DFT results

When an O atom (bonded to 1 In, 1 Ga and 1 Zn; 3.05 Å from the defect) at interstitial H (charge -1; as H on metal; nearest metals Ga at 1.6 Å, Zn at 2.0 Å, Ga at 2.6 Å, Zn at 3.1 Å and In at 3.2 Å) in a-InGaZnO<sub>4</sub> at a low density of 5.53 g/cm³ is calculated with r²SCAN (remark: not checked against measurements; a learned potential made the glass; usually not the lowest form at this charge; without the cell's charged background, about 0.2 eV higher per unit of positive charge; with the core hole its sign may differ), the initial-state O 1s binding energy relative to the average for oxygen in the defect-free film is -0.52 eV and the O 1s binding energy shift in the initial-state approximation, relative to the same atom without the defect is -0.08 eV.